Si3N4(0001) (β phase, NH2: 6.0 nm⁻², NH: 6.0 nm⁻²), surface N atom (bonded to 2 Si, and to Hf of the adsorbate; 1.4 Å below the adsorbate-free surface's top heavy atom) beside the adsorbed product of the step N-HfCl3* + N2H4 → N-HfCl2(NHNH2)* + HCl (earlier: HfCl4 binds at N-H and loses Cl as HCl), θ = 0.67 nm⁻²; r2SCAN+rVV10 (remark: the product may have lower forms); r(N-Si): 1.70 Å; interatomic distance of the N-Hf bond (substrate to adsorbate): 2.14 Å